Computed values

formula & system & theory & remark & harmonic wavenumber [cm⁻¹] \\
\hline
SiO₂(101) (α-cristobalite, 4.9 single silanols/nm²) & loss peak (mostly the O-H stretch of weakly hydrogen-bonded OH bonded to Si; the lower in wavenumber of 2 such) in the infrared difference spectrum (after less before, reacting groups only, field normal to the surface, 20 cm-1 line width) of the step O-HfBr3* + NH3 → O-HfBr2(NH2)* + HBr (earlier: HfBr4 binds at O-H and loses Br as HBr), computational cell 1.6 nm² in area & r2SCAN+rVV10 & such values missed their lab check in r2SCAN+rVV10; the product may have lower forms & 3627 \\